the reaction SiH4* + Cl* → SiH3* + HCl* on Ni/Si-terminated NiSi(111) by harmonic transition-state theory on rev-vdW-DF2 (remark: this method missed its lab check on barriers; DFT didn't follow the whole path) => log₁₀(k1/s⁻¹), forward step, per site with θ = 1 for each adsorbed reactant, T = 200 °C -1.8, log₁₀(k1/s⁻¹), forward step, per site with θ = 1 for each adsorbed reactant, T = 300 °C 0.4, log₁₀(k1/s⁻¹), forward step, per site with θ = 1 for each adsorbed reactant, T = 400 °C 2.0, log10 of the reverse rate constant in s⁻¹ at 300 °C, per site at unit coverages 6.3
the reaction SiBrCl2* → SiCl2* + Br* on Si-terminated NbSi2(10-12) by optB88-vdW//rev-vdW-DF2 (remark: not checked against measurements) => reaction energy relative to isolated adsorbed species, without coadsorbate interactions -0.39 eV
wurtzite AlN with Ga on 12.5% of the cation sites and Gd on 12.5% of the cation sites, stress-free, one quasi-random Al36Ga6Gd6N48 cell by hybrid DFT (HSE06) (remark: not checked against measurements) => unit-cell parameter a 3.207 Å, unit-cell parameter c 5.106 Å
Mo (molybdenum) (#229), Y on Mo's site at the 1/2⟨111⟩ screw dislocation, dislocation with b = 1/2⟨111⟩ lying along ⟨111⟩, defect–image distance 8.1 Å along the line by DFT (PBEsol) => Y nearest-neighbour distance in bulk 2.79 Å, Löwdin atomic charge on Y (bulk) -0.48 e
the gas-phase reaction [Cu(NEt2)]2 → 2 Cu(NEt2) by ωB97M(2)//PBE0-D3(BJ) (remark: not checked against measurements) => heat of dissociation at 298 K 270.6 kJ mol⁻¹
Si3Ge (P-4m2) doped with indium to 2.5×10²⁰ cm⁻³ (0.694% of the silicon sites), ordered alloy, periodic array of neutral dopants, site beside 2 Si and 2 Ge, at the undoped r2SCAN lattice, site symmetry mm2, no spin-orbit coupling by DFT (r2SCAN) (remark: not checked against measurements; another form is close in energy, and other methods may prefer it) => energy of the conduction valley at 0.33 of the way from Γ to Z relative to the band edge (undoped host) 0.189 eV, change on doping in the energy of the conduction valley at 0.33 of the way from Γ to Z relative to the band edge -0.004 eV
L12 scandium trialuminide, substitutional magnesium impurity at the aluminum site (MgAl) by RPBE (remark: not checked against measurements) => relaxation volume ΔV_rel 6.2 Å³, lowest (most negative or least positive) strain derivative of the formation energy among defect orientations, (001) biaxial tension -53 meV/%, upper bound over defect orientations of the formation energy change per unit tensile biaxial strain in the (001) plane -49 meV/%, dE_f/dε for uniaxial stress ∥ [100] (ε > 0 in tension, min. over orientations) -22 meV/%, rate of change of the formation energy with uniaxial-stress tensile strain along [100], highest value over orientations -19 meV/%
amorphous SiBCN with 8% H (modelled as Si28B24N54C8H10), reaction B-C + HF → B-F + H-C of one molecule with one B-C bond, at one 1.78 Å bond picked as typical, with the attacked B bonded to 3 N and 1 C, and the leaving C to 3 B and 1 Si at angles of 81°, 94° and 122° to the bond by PBE0-D3(BJ) on r2SCAN+rVV10 geometries (remark: the same calculation in r2SCAN+rVV10 missed its lab check on reaction energies; the glass is a bond-switching model; this glass's gap and easiest reactions may be those of defects; the molecule splits at another bond first) => reaction energy ΔE referenced to the isolated molecule and the bare glass, negative if favorable -0.13 eV
CuAu-I ordered InGaAs2 (P-4m2), In on As's site, net spin 1 μB at charge +1 and 0 μB at charge 0 by r2SCAN + one-dimensional multiphonon theory with HSE06 coupling (remark: such values missed their lab check badly, and real capture can be far faster) => direct non-radiative multiphonon capture cross-section for holes at 300 K, defect initially in charge state 0 7.8e-15 cm²
wurtzite CdSe (P63mc), Ru on Cd's site by DD-RSH-CAM => ZPL of the conduction-band-to-defect transition (initial charge state +1) 1.39 eV, Franck–Condon relaxation energy on electron trapping by the +1 charge state 0.24 eV, average phonon energy for electron capture in charge state +1 22 meV, lower bound on the HR factor for electron capture at charge +1 10.9, classical barrier height Eb for radiationless electron capture at defect charge +1 1.38 eV, vertical emission energy for radiative electron capture by the +1 state 1.15 eV
the product complex of the gas-phase abstraction TiCl4 + SiH3 → TiCl3 + SiH3Cl, doublet by PBE0-D3(BJ)//ωB97X-D3(BJ) (remark: not checked against measurements) => enthalpy relative to the separated reactants at 298 K -122.8 kJ mol⁻¹
surface reaction CH2(ads) → CH(ads) + H(ads) on C49-TiSi2(021) with Si termination (lattice parameters a < c < b) by optB88-vdW//rev-vdW-DF2 (remark: not checked against measurements) => reaction energy relative to isolated adsorbed species, without coadsorbate interactions -0.29 eV
an isolated pair of neutral Ru and Au atoms, lowest electronic state found by scalar-relativistic r2SCAN => energy separation of the two lowest-lying electronic configurations found at an internuclear distance of 0.9 Å 0.81 eV, energy separation of the two lowest-lying electronic configurations found at an internuclear distance of 1.3 Å 0.84 eV, energy separation of the two lowest-lying electronic configurations found at an internuclear distance of 1.4 Å 0.94 eV, energy separation of the two lowest-lying electronic configurations found at an internuclear distance of 1.5 Å 0.97 eV, energy separation of the two lowest-lying electronic configurations found at an internuclear distance of 1.6 Å 0.69 eV, energy separation of the two lowest-lying electronic configurations found at an internuclear distance of 1.8 Å 0.02 eV
neutral Fe atom interacting with a neutral Hf atom in vacuum, lowest of the calculated electronic states by scalar-relativistic r2SCAN => energy of the HOMO with the atoms 0.3 Å apart -6.15 eV, energy of the HOMO with the atoms 0.35 Å apart -5.56 eV, energy of the HOMO with the atoms 0.4 Å apart -5.03 eV, energy of the HOMO with the atoms 0.45 Å apart -4.40 eV, energy of the HOMO with the atoms 0.5 Å apart -3.91 eV, energy of the HOMO with the atoms 0.6 Å apart -3.36 eV
reaction Cu(OAc)(g) → Cu(g) + OAc(g) by CCSD(T)//ωB97X-D3(BJ) (remark: not checked against measurements) => bond dissociation energy (BDE) at 0 K 3.69 eV
SiC (P63mc), C vacancy at the Si core of the basal 90° Shockley partial, 4H polytype, Burgers vector 1/3⟨1-100⟩, line along ⟨11-20⟩, glide plane (0001), core structure: glide set, with the double-period reconstruction, one defect per 12.3 Å of line by HSE06 on r2SCAN geometries (remark: the same calculation in r2SCAN missed its lab check in Si) => segregation energy from the bulk (charge state +2) to the dislocation core (charge state 0), Fermi level at mid-gap, sign chosen so that positive means attraction 2.28 eV, Eb to the dislocation (q = +2, Eb > 0 attractive) 1.39 eV, Eb to the dislocation (q = +1, Eb > 0 attractive) 1.99 eV, Eb to the dislocation (q = 0, Eb > 0 attractive) 2.54 eV, Eb to the dislocation (q = -1, Eb > 0 attractive) 2.94 eV, Eb to the dislocation (q = -2, Eb > 0 attractive) 3.00 eV